Calculated properties

With HSE06+rVV10 on r2SCAN+rVV10 geometries, we obtain for one Re atom on free-standing monolayer h-BN with a six-atom hole (one ring) whose 6 rim atoms each carry one H (remark: the same calculation in r2SCAN+rVV10 missed its lab check; a second code binds it more weakly; a lower state that displaces an atom of the sheet isn't counted) a binding energy (at its deepest site, against the free atom, positive if bound) of 0.14 eV.

With PBEsol on rescaled r2SCAN geometries, we obtain for the Ta_Cu-B_i pair in Cu (No. 225) (separated by 4.14 Å, 1 host atom adjacent to both, 6 Cu around B, 108-site supercell) (remark: not checked against measurements; the lone B has another site of nearly the same energy) a binding energy (positive if they attract) of -0.025 eV.

Calculations on W single atom + V_Te(top) in free-standing 1H-MoTe₂ monolayer with rev-vdW-DF2 on r2SCAN+rVV10 geometries (remark: the same calculation in r2SCAN+rVV10 missed its lab check) yield a binding energy (at its deepest site, against the free atom, positive if bound) of 6.60 eV, an energy relative to the free atom (at the transition state for passing through) of -1.62 eV, an energy relative to an adatom on the pristine sheet (at its deepest site) of -4.85 eV and an energy relative to an adatom on the pristine sheet (at the transition state for passing through) of 0.14 eV.

Calculations on one Cu atom on free-standing pristine graphene, at 2% biaxial tension with r2SCAN+rVV10 (remark: this method missed its lab check) yield a binding energy (at its deepest site, against the free atom, positive if bound) of 0.69 eV, an energy relative to the free atom (at the transition state for passing through) of 7.53 eV, an energy relative to bulk Cu (at its deepest site) of 3.44 eV and an energy relative to bulk Cu (at the transition state for passing through) of 11.66 eV.